First-principles data

With r2SCAN+rVV10, we obtain for the (11-20) surface of MoZnInF6 (P312) (11.0 Å film) an ionisation energy of 5.04 eV.
Calculations on a (001)-oriented CsAu2F7 surface (C2/c, #15) (12.6 Å thin film) with HISS+SOC yield an ionisation energy of 9.80 eV.
Calculations on a (010)-oriented Ba2AlSiP surface (P2_1/m, #11) (17.3 Å thin film) with LDA yield an ionisation energy of 3.14 eV.
Calculations on the (100) surface of Sr2Cu2ZnO2S2 (I4/mmm) (7.9 Å film) with PBEsol yield an ionisation energy of 4.18 eV.